A sheet of 3R-NbS2 [R3m] (3 layers) was studied in r²SCAN, where its DOS near E_F (about ±0.2 eV) equals 0.827 states/eV per atom.
A two-dimensional structure of zirconium titanium tin telluride ZrTi2SnTe8 [P2/m, #10] (1 monolayer) was studied in PBE+D3(BJ), where its DOS near E_F (about ±0.2 eV) equals 0.428 states/eV per atom.
Within GGA-PBEsol, the tetragonal Fe2As(1 0 0) surface (9.2 Å slab) is found to have a DOS near E_F (about ±0.2 eV) of 0.923 states/eV per atom, a spin polarisation of the electronic states near the Fermi level of -50.40 % and a largest atomic spin magnetic moment of 2.638 μB.
Within AM05, the (1 1 0) facet of ruthenium nickel silicide RuNiSi2 [P4/mmm, #123] (6.2 Å slab) is found to have a DOS near E_F (about ±0.2 eV) of 0.519 states/eV per atom.
Within GGA-PBEsol, a slab cut parallel to the (110) plane of V (roughly 11 angstroms thick) is found to have a DOS near E_F (about ±0.2 eV) of 1.553 states/eV per atom.
Within GGA-PBEsol, the palladium nickel germanide PdNiGe [P4/nmm, #129] is found to have a DOS near E_F (about ±0.2 eV) of 0.177 states/eV per atom.
Within GGA-PBEsol, B2 RuAl is found to have a DOS near E_F (about ±0.2 eV) of 0.780 states/eV per atom and a ⟨v_F⟩ of 5.663 10⁵ m/s.
Within GGA-PBEsol, the (10-10) surface of WTiC2 [R-3m] (5.3 Å film) is found to have a DOS near E_F (about ±0.2 eV) of 0.470 states/eV per atom.
The (001) surface of WGe2 [I4/mmm] (8.3 Å film) was studied in GGA-PBEsol, where its DOS near E_F (about ±0.2 eV) equals 0.665 states/eV per atom.
Within GGA-PBEsol, HfSe [P-6m2] is found to have a DOS near E_F (about ±0.2 eV) of 0.095 states/eV per atom.
Within r2SCAN+rVV10, LiNiOS [P3m1, #156] is found to have a DOS near E_F (about ±0.2 eV) of 0.536 states/eV per atom and a ⟨v_F⟩ of 3.013 10⁵ m/s.
Within PBE+rVV10L, the (1 1 0) facet of W-Mo compound WMo [Cmme, #67] (9.0 Å slab) is found to have a DOS near E_F (about ±0.2 eV) of 0.816 states/eV per atom.
Within GGA-PBE, the Rh(1 1 0) surface (5.3 Å slab) is found to have a DOS near E_F (about ±0.2 eV) of 2.318 states/eV per atom.
The (11-20) facet of Ni-Au-In-Bi compound Ni2AuInBi [P3m1, #156] (8.7 Å slab) was studied in GGA-PBEsol, where its DOS near E_F (about ±0.2 eV) equals 0.544 states/eV per atom.
A slab cut parallel to the (010) plane of platinum silicide PtSi (roughly 7 angstroms thick) was studied in GGA-PBE, where its DOS near E_F (about ±0.2 eV) equals 0.381 states/eV per atom.
A slab cut parallel to the (111) plane of ruthenium germanide RuGe2 (roughly 14 angstroms thick) was studied in r²SCAN, where its DOS near E_F (about ±0.2 eV) equals 0.636 states/eV per atom.
Within GGA-PBEsol, a (0001) film of Pb (about 15 Å thick, with Sn for the outermost Pb) is found to have a DOS near E_F (about ±0.2 eV) of 0.642 states/eV per atom.
B33 HfNi [Cmcm] was studied in GGA-PBEsol, where its DOS near E_F (about ±0.2 eV) equals 0.634 states/eV per atom and its ⟨v_F⟩ equals 3.289 10⁵ m/s.
The (0 0 1) facet of Ni-Al compound Ni3Al4 [C2/m, #12] (4.6 Å slab) was studied in GGA-PBE, where its DOS near E_F (about ±0.2 eV) equals 0.589 states/eV per atom.
Within GGA-PBE, a slab cut parallel to the (110) plane of Co-Ni-Al compound CoNiAl2 (approximately 10 Å thick, with Cu on the outermost Al sites) is found to have a DOS near E_F (about ±0.2 eV) of 0.722 states/eV per atom, a spin polarisation of the electronic states near the Fermi level of -21.83 % and a largest atomic spin magnetic moment of 1.225 μB.
Ge2Al2S5 [P-3m1] was studied in rev-vdW-DF2 (remark: doubtful), where its DOS near E_F (about ±0.2 eV) equals 0.030 states/eV per atom.
The (10-10) facet of In-Sn compound InSn [P6_3/mmc, #194] (12.0 Å slab) was studied in GGA-PBE, where its DOS near E_F (about ±0.2 eV) equals 0.575 states/eV per atom.
Within r²SCAN, the (100) surface of HfNiSi2 [Pmn21] (5.7 Å film) is found to have a DOS near E_F (about ±0.2 eV) of 0.584 states/eV per atom.
The (11-20) surface of ZnSiSb2 [R3m] (6.4 Å film) was studied in r2SCAN+SOC, where its DOS near E_F (about ±0.2 eV) equals 0.525 states/eV per atom.